First-principles data

NaCuHgHfSSe$_3$ [P1, triclinic] by PBEsol0 -> theoretical E$_g$ (direct) 2.495 eV